According to PBEsol on rescaled r²SCAN geometries, the C-H interstitial pair in molybdenum (Mo) (space group Im-3m) (108-atom host supercell) (remark: not checked against measurements; the interaction reaches far, so further shells and periodic images may matter) has a binding energy (of the most stable configuration found, positive if they attract) of 0.102 eV.